{"formula": "AgCo2O4", "sg": "#10", "xc": "r²SCAN+U", "atomic volume [Å³ per atom]": 12.0}